{"compound": "elementary step hfac* + O* → CF3C(O)CC(CF3)O* + OH* on rhodium(100)", "system": "hfac: hexafluoroacetylacetonate", "method": "harmonic transition-state theory on RPBE//rev-vdW-DF2", "remark": "the barrier may be too low, as DFT didn't follow the whole path", "log10 of the forward rate constant in s⁻¹ (200 °C, per site at unit coverages)": 1.2, "log10 of the forward rate constant in s⁻¹ (300 °C, per site at unit coverages)": 3.2, "log10 of the forward rate constant in s⁻¹ (400 °C, per site at unit coverages)": 4.6, "log10 of the backward rate constant in s⁻¹ (300 °C, per site at unit coverages)": 0.4}